Simulation summary

Task: estimate the r2SCAN+rVV10 result for SrHgNpBr₆ (P312).
Answer: ab-plane hole mass 1.6 mₑ and hole effective mass along c 1.0 mₑ

Q: What does r2SCAN+rVV10 give for Cs₃PmBi₂Te₆ (C2/m)?
A: The hole effective mass along the b axis is 0.85 mₑ, the hole band mass in a direction inclined at 2° to [100] is 0.88 mₑ and the m_h* (2° from c*) is 4.9 mₑ.

Task: estimate the r2SCAN+rVV10 result for C₂₂H₁₈N₄O₄ (P1̄).
Answer: effective mass of holes at 13° to the c-axis 31 mₑ and effective mass of holes in a direction inclined at 13° to [110] 38 mₑ

Q: What does r2SCAN meta-GGA give for Na3LiTi2O6 (C2/m)?
A: The hole mass along the a-axis is 1.5 mₑ, the hole effective mass along the b axis is 1.5 mₑ and the effective hole mass along the ab-plane normal is 20 mₑ.